{"formula": "ScCr2Ge2", "sg": "I4/mmm", "case": "-0.5% biaxial strain in the (001) plane", "xc": "HSEsol", "calculated band gap [eV]": 0.00}
{"formula": "trigonal Pt₂In₃", "sg": "P3̄m1", "xc": "DFT-PBEsol", "V/N [Å3/atom]": 19.8}
{"formula": "tetragonal HfTi₅Ga₄", "sg": "P4/m", "xc": "mBEEF", "near-Fermi-level density of states (DOS, window half-width ≈ 0.2 eV) [states/eV per atom]": 1.053}
{"formula": "tetragonal Mn₃N₂", "sg": "I4/mmm", "case": "+3% uniaxial strain along [001]", "xc": "DFT-PBEsol", "remark": "not the ground state", "avg. transverse strain εT [%]": -0.849}
{"formula": "orthorhombic UAu₂", "sg": "Cmmm", "case": "+2% biaxial strain in the (001) plane", "xc": "DFT-r2SCAN", "calculated band gap [eV]": 0.00}
{"formula": "Mg5Cu3", "sg": "Cmmm", "xc": "MACE-MPA-0 (machine-learned potential)", "B0 [GPa]": 54}
{"formula": "Sc2Fe2Ge3", "sg": "Cmcm", "xc": "DFT-HSE06", "net spin moment [μB/atom]": 0.79}
{"formula": "trigonal LuInCr₂O₈", "sg": "P3̄m1", "xc": "DFT-HSE06", "calculated band gap [eV]": 2.27}
{"formula": "cubic Ni₃AuSe", "sg": "Pm3̄m", "xc": "DFT-PBEsol", "near-Fermi-level density of states (DOS, window half-width ≈ 0.2 eV) [states/eV per atom]": 0.591, "elastic constant C11 [GPa]": 311.3, "elastic constant C12 [GPa]": 37.27, "elastic constant C44 [GPa]": -13.27}
{"formula": "NiAgIr6", "sg": "P4/mmm", "xc": "DFT-HSE06", "B0 [GPa]": 298}
{"formula": "tetragonal PtCo₄", "sg": "I4/m", "xc": "PET-OMat-S (machine-learned potential)", "elastic constant C44 [GPa]": 126.8, "νH": 0.259, "polycrystalline longitudinal sound velocity [km/s]": 4.678, "polycrystalline shear wave velocity [km/s]": 2.670, "Debye temperature from elastic constants [K]": 386.6}
{"formula": "trigonal Ru₅Pt₂Si₂Ge₂", "sg": "P3m1", "xc": "MACE-MPA-0 (machine-learned potential)", "V/N [Å3/atom]": 14.9}
{"formula": "YFe3B4O12", "sg": "R32", "case": "at 16 GPa", "xc": "DFT-HSE06", "V/N [Å3/atom]": 9.2}
{"formula": "double perovskite Sc₂MnNiO₆", "xc": "N12", "remark": "doubtful: it includes the strain energy of another functional's geometry", "E_f [eV per atom]": -2.34}
{"formula": "rhombohedral Mg₂ZrPbO₆", "sg": "R3", "xc": "MACE-MPA-0 (machine-learned potential)", "V/N [Å3/atom]": 12.3}
{"formula": "tetragonal Zr₄TaN₄", "sg": "I4/m", "case": "+1% biaxial strain in the (001) plane", "xc": "DFT-r2SCAN", "V/N [Å3/atom]": 13.2}
{"formula": "tetragonal Mg₂Sc₂Mn", "sg": "I4/mmm", "xc": "PBEsol+DMFT", "maximum PM-phase persistent d-shell moment [μB]": 1.192, "max. d-shell μ_inst [μB]": 2.220, "mass enhancement m*/m": 1.741}
{"formula": "hexagonal NbNi₇", "sg": "P6̄m2", "xc": "DFT-PBEsol", "crystallographic density Dx [g/cm³]": 9.382, "average nearest-neighbour interatomic distance [Å]": 2.469, "lattice parameter a [Å]": 5.032, "c-axis lattice parameter [Å]": 4.066, "⟨dNN⟩ (Nb site, 12-fold coordination) [Å]": 2.522}
{"formula": "SnGe2SeTe2", "sg": "Cm", "case": "-1.5% uniaxial strain along [010]", "xc": "DFT-r2SCAN", "V/N [Å3/atom]": 28.3}
{"formula": "TaNbPd", "sg": "P4/nmm", "xc": "DFT-r2SCAN", "lattice parameter a [Å]": 3.291, "c-axis lattice parameter [Å]": 9.389, "crystallographic density Dx [g/cm³]": 12.42, "average nearest-neighbour interatomic distance [Å]": 2.748, "shortest center-to-vertex distance in the Nb coordination polyhedron [Å]": 2.815, "d_max from Nb to its first coordination shell [Å]": 3.291}
{"formula": "cubic Cu₄I₃Cl", "sg": "P4̄3m", "xc": "GFN1-xTB (tight binding)", "electron effective mass [m₀]": 0.22}
{"formula": "orthorhombic TaReTe₄", "sg": "Amm2", "xc": "optB88-vdW", "near-Fermi-level density of states (DOS, window half-width ≈ 0.4 eV) [states/eV per atom]": 0.693}
{"formula": "trigonal Ga₃As₂Se", "sg": "P3̄m1", "xc": "SevenNet-l3i5 (machine-learned potential)", "E_f [eV per atom]": -0.16}
{"formula": "rhombohedral Sn₃GePb₁₀", "sg": "R3m", "xc": "SCAN+rVV10", "E_f [eV per atom]": 0.11}
{"formula": "monoclinic Sr₂BiNbO₆", "sg": "C2/m", "case": "on the lattice of Ba2BiNbO6", "xc": "DFT-HSE06", "calculated band gap [eV]": 3.15}
{"formula": "tetragonal AgAlGeS₄", "sg": "I4̄", "xc": "DFT-r2SCAN", "B0 [GPa]": 41}
{"formula": "trigonal Zr₆N", "sg": "P3̄1m", "case": "-1% uniaxial strain along [11-20]", "xc": "DFT-r2SCAN", "near-Fermi-level density of states (DOS, window half-width ≈ 0.2 eV) [states/eV per atom]": 0.781, "E_strain [meV/atom]": 1.100, "tension-positive uniaxial stress [GPa]": -1.571}
{"formula": "Be3Hg2S3Te2", "sg": "I-4m2", "xc": "PET-MAD-S 1.6 (machine-learned potential)", "shear modulus (VRH average) [GPa]": 27.42, "Young's modulus (Voigt–Reuss–Hill average) [GPa]": 71.93, "elastic constant C11 [GPa]": 98.36, "elastic constant C12 [GPa]": 35.56, "elastic constant C13 [GPa]": 51.33, "elastic constant C33 [GPa]": 102.1}
{"formula": "HfAlGe", "sg": "Cmcm", "case": "-1.5% biaxial strain in the (001) plane", "xc": "DFT (LDA)", "V/N [Å3/atom]": 16.8}
{"formula": "Pt2NiAgGa4", "sg": "Pm", "xc": "DFT-PBEsol", "near-Fermi-level density of states (DOS, window half-width ≈ 0.2 eV) [states/eV per atom]": 0.328}
{"formula": "rhombohedral NaFeBi₂O₆", "sg": "R3", "xc": "PBEsol+DMFT", "maximum PM-phase persistent d-shell moment [μB]": 4.704, "max. d-shell μ_inst [μB]": 4.732}
{"formula": "hexagonal LiAgC₂", "sg": "P6̄m2", "case": "-3% biaxial strain in the (0001) plane", "xc": "DFT-PBEsol", "electron effective mass [m₀]": 0.27}